{"compound": "amorphous HfOF2", "system": "top Hf atom (originally bonded to 6 F) carrying 4 HCOO (the surface has 4 F fewer), A = 1.39 nm² per surface cell", "method": "r²SCAN+rVV10", "remark": "one site of one small amorphous model", "Bader charge of the Hf atom [e]": 2.86, "total Bader charge of the ligands [e]": -2.81, "outward displacement of the Hf atom [Å]": 0.70, "length of the Hf atom's shortest bond to the surface [Å]": 2.01, "number of the Hf atom's remaining bonds to the surface": 2}